DFT results

We ran r2SCAN on an O vacancy with added 2 F near the interface of SiO2 on Si0.75Ge0.25(001) strained to Si (0.3 Å deep in Si0.75Ge0.25, measured from interface 1) (remark: one site in one model; one charge is only metastable; includes a wider rearrangement of the stack; the same calculation in HSE06 missed its lab check) and found that its Fermi level position above the Si0.75Ge0.25 VBM where the stable charge state changes between +2 and +1 is -0.21 eV, its Fermi level position above the Si0.75Ge0.25 VBM where the stable charge state changes between +2 and 0 is -0.95 eV and its Fermi level position above the Si0.75Ge0.25 VBM where the stable charge state changes between +1 and 0 is -1.68 eV.